Calculated properties

Formula	Symmetry	Method	Remark	Result
Ba2TiSe5	P21/c, no. 14	HSE06 hybrid DFT	-	calculated direct band gap 2.32 eV; calculated E_g^SOC 2.29 eV
MnPtF6	R-3, no. 148	GW (G0W0@r2SCAN)	-	calculated direct band gap 3.61 eV; calculated E_g^SOC 3.57 eV; quasiparticle renormalization factor Z at the VBM 0.62; Z factor at the conduction band edge 0.70
Ag4RhF7	C2/m	r2SCAN meta-GGA	-	calculated direct band gap 0.61 eV
K3Sc2UTe6	C2/m, no. 12	HSE06 hybrid DFT	-	calculated direct band gap 1.30 eV
C8H24Cl2N4	P21/c, no. 14	HSE06 hybrid DFT	-	calculated direct band gap 6.78 eV; calculated E_g^SOC 6.77 eV
Dy2W3O12	C2/c	HSE06 hybrid DFT	4f levels left out	calculated direct band gap 5.33 eV; calculated E_g^SOC 5.20 eV; calculated minimum direct band gap with spin-orbit coupling 5.27 eV
α-NaCuPO4	-	r2SCAN meta-GGA	-	calculated direct band gap 1.69 eV
RbNa2ZrF8	P2/m, no. 10	HSE06 hybrid DFT	-	calculated direct band gap 4.55 eV